Calculated properties

* (2×2) phase of fcc-site O on Ir(111) at 1/4 ML coverage, surface Ir atom (bonded to 9 Ir, and to C of the adsorbate; 1.1 Å below the adsorbate-free surface's top heavy atom) beside reacted ZnEt2 (split into C2H5Zn (on Ir) and C2H5 (on Ir)), at a coverage of 0.98/nm²: r²SCAN on r²SCAN+rVV10 geometries (remark: other products may be lower) ground-state Bader charge of Ir 0.07 e, Bader charge on Ir in the core-hole state, including the charge of the hole -0.11 e
* clean RuAl(110) surface, surface Ru atom (bonded to 6 Al and 4 Ru, and to Al of the adsorbate; level with the adsorbate-free surface's top heavy atom) beside reacted AlMe2(OiPr) (split into C4H10AlO (on Al and Ru) and CH3 (on Ru)), at a coverage of 1.00/nm²: PBEsol ΔSCF on r²SCAN+rVV10 geometries (remark: its lab check passed, but had no case like this; other products may be lower) Ru 3d5/2 binding energy shift relative to the substrate peak -0.12 eV
* gas-phase reaction AsCl2(OiPr) → AsCl2 + OiPr: a collision-limit estimate on ωB97M-V//PBE0-D3(BJ) (remark: not checked against measurements) log10 of an upper bound on the high-pressure rate constant in s⁻¹ at 200 °C -14.8, log10 of an upper bound on the high-pressure rate constant in s⁻¹ at 300 °C -8.8, log10 of an upper bound on the high-pressure rate constant in s⁻¹ at 400 °C -4.5
* CHCC adsorbed on Al-terminated Al3Ta(110): rev-vdW-DF2 shortest adsorbate-to-substrate C–Al bond distance 1.98 Å, shortest adsorbate-to-substrate C–Ta bond distance 2.30 Å, r_max(C–C), adsorbate-internal bonds 1.40 Å, r(C–H) within the adsorbate 1.10 Å
* layered hexagonal (held flat) Al0.75Sc0.25N with B on 8.33% of the cation sites, clamped to the wurtzite phase's (0001) plane at +1% biaxial strain, one quasi-random Al32Sc12B4N48 cell: r²SCAN+rVV10 (remark: the same calculation in HSE06 missed its lab check) computed bandgap (counting any defect levels) 2.07 eV
* Dy2O3 (#206), interstitial As (As(i)): DD-RSH-CAM (remark: a lower state may be missing; an unsure finite-size correction; the host's gap may be too wide; this method missed its lab check; 4f levels left out) ε(+3/+5) − E_v 1.94 eV, E_c − ε(+3/+5) 4.80 eV
* single Sr atom on freestanding graphene containing a 21.8° tilt grain boundary composed of 5-7 rings: rev-vdW-DF2 on r²SCAN+rVV10 geometries (remark: not checked against measurements) energy barrier for passing through the monolayer from the landing site 11.04 eV
* hydrogenated amorphous silicon nitride (SiN:H) with 20% H (modelled as Si44N62H26), one N2 molecule, at one cell's bottleneck, in a ring of 6 Si and 6 N atoms, centred 1.52 Å from the nearest atom of the undisturbed glass, closest contact N to H 2.03 Å: r²SCAN+rVV10 (remark: not checked against measurements; the glass is a bond-switching model; for the intact gas, which may also react with the glass) overall permeation barrier along the optimal minimum-energy path (MEP) through the glass, referenced to the isolated gas species 3.24 eV, E_a for diffusion (highest transition state on the easiest route through the glass vs. the most stable site) 2.94 eV, ΔZPE (permeation barrier) 0.07 eV
* otherwise hydrogen-covered silicon (110) face, band of the Ge-H stretch of GeH bonded to two Ge (one mode per cell) at the reacting site after the step GeH3* → GeH* + H2(g) (at two bonded surface atoms (Ge-GeH3 and Ge-H)), 1.3 nm² supercell: DFT (PBEsol) (remark: not checked against measurements; the product may have lower forms; rough, from few k-points) IR intensity per cell summed over both in-plane directions 330 km/mol
* bond scission in CH3O* yielding CH3* + O* on hexagonal MoSi2(10-11) terminated by Si atoms: optB88-vdW//rev-vdW-DF2 (remark: not checked against measurements) ΔE_rxn (species adsorbed separately) -0.83 eV
* amorphous InGaZnO4, O atom (bonded to 2 In and 1 Ga; 3.54 Å from the defect) at an O vacancy (charge 0; the missing O was bonded to 3 In and 1 Zn; nearest metals In at 1.7 Å, Zn at 1.7 Å, In at 2.3 Å, In at 2.6 Å and Ga at 3.6 Å): LAK on r²SCAN geometries (remark: such values missed their lab check; a learned potential made the glass) ¹⁷O quadrupolar coupling constant C_Q 5.67 MHz
* uncovered (100) face of Si0.5Ge0.5, reconstructed into asymmetric dimers with primitive (2×2) periodicity, O atom (bonded to C, and to Si of the surface) of intact adsorbed hexafluoroacetylacetone (enol), at a coverage of 0.82/nm²: r²SCAN ΔSCF on r²SCAN+rVV10 geometries (remark: not checked against measurements; one random arrangement of the alloy) core-level O 1s binding-energy shift (relative to O bonded to C in gaseous Hhfac) -1.55 eV, initial-state part of the O 1s shift (relative to O bonded to C in gaseous Hhfac) 0.18 eV, final-state (screening) part of the O 1s shift (relative to O bonded to C in gaseous Hhfac) -1.73 eV
* gaseous RuHF2⁺, triplet, cation of: difluorohydridoruthenium: PBE0-D3(BJ)//ωB97X-D3(BJ) (remark: the singlet is spin-contaminated, so the true gap is probably about twice this) ΔE(triplet → singlet) excluding zero-point energy 0.33 eV
* reaction TaCl5(g) + 9 SiH2I2(g) → TaSi2(s) + 9/2 SiI4(g) + 5/2 SiCl2(g) + 9 H2(g): r²SCAN+rVV10//rev-vdW-DF2 (remark: this method missed its lab check, putting depositions too far uphill) ΔE_elec of reaction 2.81 eV, reaction Gibbs energy at 200 °C with all gaseous species at partial pressures of 1 bar -0.23 eV, reaction Gibbs energy at 300 °C with all gaseous species at partial pressures of 1 bar -0.78 eV, reaction Gibbs energy at 400 °C with all gaseous species at partial pressures of 1 bar -1.35 eV
* NH2/NH-terminated amorphous Si3N4 (4.3 NH2/nm², 4.3 NH/nm²), MoO2Cl2 adsorbed on a full inhibitor layer of butylamine (bound by BuNH2 → C4H11N*; 1.7 per nm²), less one molecule per cell,, 1.16 nm² slab cell, gas phase at 10 Pa: transition-state theory on optB88-vdW//r²SCAN+rVV10 (remark: not checked against measurements; one patch of a glass that a learned potential made; the slab has a lower form; with estimated vibrations) base-10 logarithm of the equilibrium fractional coverage of the intact adsorbate at 400 °C, without reactions -1.7
* germanium (space group Fd-3m) substitutionally doped with boron to 3.4×10²⁰ atoms/cm³ (0.781 atomic percent), neutral dopants arranged periodically, fixed undoped r2SCAN cell, without spin-orbit interaction, E_c evaluated at L: TASK on r²SCAN geometries (remark: the same calculation in HSE06 missed its lab check) shift of the absorption edge to higher energy 0.427 eV, free-hole optical mass m_opt 0.251 m0, unscreened plasma energy ħω_p 1.37 eV
* amorphous TiO2 with 4.1 OH/nm², reaction O-[C3H9Si]* + MoCl5 → O-MoCl4* + [C3H9Si]Cl at a full inhibitor layer of (dimethylamino)trimethylsilane (bound by SiMe3(NMe2) + H* → SiC3H9* + C2H7N; 3.4 per nm²), 1.46 nm² slab cell, gas phase at 10 Pa: transition-state theory on HSE06-D3(BJ)//r²SCAN+rVV10 (remark: not checked against measurements; a surface atom is drawn up, over an unknown barrier; an unconfirmed saddle; one patch of a glass that a learned potential made; other bonds change too; with estimated vibrations) log10 of the site-normalised net rate (s⁻¹) at 250 °C, parallel reactions not considered -4.2, log10 of the site-normalised net rate (s⁻¹) at 400 °C, parallel reactions not considered -3.5, log10 of the site-normalised net rate (s⁻¹) at 550 °C, parallel reactions not considered -3.1
* the reaction RhCl2* + H* → RhCl* + HCl* on Si-terminated MnP-type RhSi(011) (axes b < a < c): optB88-vdW//rev-vdW-DF2 (remark: this method puts whole depositions too far uphill) ΔE_rxn (species adsorbed separately) 0.91 eV
* hydroxylated m-ZrO2(-111) slab carrying 4.5 bridging OH per nm², reaction O-H* + Hf(NMe2)4 → O-Hf(NMe2)3* + HNMe2 (Hf(NMe2)4 = tetrakis(dimethylamido)hafnium) at a full inhibitor layer of trimethoxy(propyl)silane (bound by Si(nPr)(OMe)3 + H* → SiC5H13O2* + CH4O; 2.3 per nm²), less one molecule per cell,, 1.33 nm² slab cell, gas phase at 10 Pa: transition-state theory on rev-vdW-DF2//r²SCAN+rVV10 (remark: not checked against measurements; with estimated vibrations) log10 of the site-normalised net rate (s⁻¹) at 150 °C, parallel reactions not considered 4.1, log10 of the site-normalised net rate (s⁻¹) at 250 °C, parallel reactions not considered 4.0, log10 of the site-normalised net rate (s⁻¹) at 350 °C, parallel reactions not considered 2.6
* Al-substituted polar orthorhombic Hf0.75Zr0.25O2 with Al on 12.5% of cation sites and 3.12% of the O sites vacant to compensate it, zero external stress, one Hf21Zr7Al4O62 SQS supercell, one domain, index 1 for the long axis and 3 for the polar axis, pointing along P relative to fluorite: r²SCAN+rVV10 (remark: not checked against measurements) piezoelectric constant e33 -2.38 C m⁻², piezoelectric constant e31 -2.01 C m⁻², piezoelectric constant e32 -1.47 C m⁻², piezoelectric constant e15 -0.17 C m⁻², piezoelectric constant e24 0.58 C m⁻²
* aqueous [Y(H3SiO4)(H2O)7]²⁺, dodecahedral, singlet, ligand bound by 1 O, protonated at O ×3; ligand, in any protonation state: silicate: B3LYP-D4/C-PCM with no outer waters max. harmonic vib. freq. 3844 1/cm
* Pt_Mo–H_ad complex in free-standing monolayer 2H-MoS2: HSE06 hybrid DFT (remark: the spin is unsure; may be a broken-symmetry spin state; such sites, shapes and spins missed their lab check) overall spin moment when the charge is +1 0.0 μB
* wurtzite Al0.67Sc0.33N(0001) thin-film capacitor with its top and bottom Pt(111) electrodes shorted together, 8 cation planes thick, ordered alloy with zigzag chains of the rarer cation, fcc Pt strained to fit the film, abrupt single-domain model, with Mg in place of all the outermost cations at its top interface, polarized away from the top interface: PBEsol with a finer k-mesh on r²SCAN+rVV10 geometries (remark: the same calculation in HSE06 missed its lab check) Schottky barrier for electrons Φ_Bn (P away from the contact) 1.78 eV, n-type SBH (polarization into the interface) 1.77 eV, hole injection barrier at the electrode from which the polarization points away 1.00 eV, p-type Schottky barrier with polarisation pointing towards the interface 1.01 eV
* bare Rh(111), C atom (in C6H18N3Si; bonded to 3 H and N; C-N 1.45 Å) of reacted SiH(NMe2)3 (split into C6H18N3Si (on Rh) and H (on Rh)), coverage 1.01 per nm²: r²SCAN ΔSCF on r²SCAN+rVV10 geometries (remark: not checked against measurements; other products may be lower) initial-state part of the C 1s shift (relative to C bonded to 3 H and N in gaseous SiH(NMe2)3, after adding the adsorbate-free surface's work function) 1.27 eV